First-principles data

Formula	Space group	System	Method	Remark	Isotropic ¹³C hyperfine coupling constant [MHz]	Dipolar part of the ¹³C hyperfine interaction, (A∥ − A_iso)/2 [MHz]
4H-CSi	P6₃mc, No. 186	interstitial Ti, 4H polytype, charge +2, spin 1, about C3v symmetry, nucleus: C with 4 Si at 1.78 to 1.90 Å, 3.99 Å from the atom with the most spin, mean of 3 alike	r2SCAN on HSE06 geometries	in a test radical the isotropic part was over 25% off the all-electron value	5.44	0.70